Task: estimate the MS2 result for orthorhombic SnPbSi6C4Ge4 [Amm2] (remark: doubtful: it includes the strain energy of another functional's geometry).
Answer: mixing energy relative to SnSi3C2Ge2 and PbSi3C2Ge2 in the Fmm2 structure 1.131 meV per atom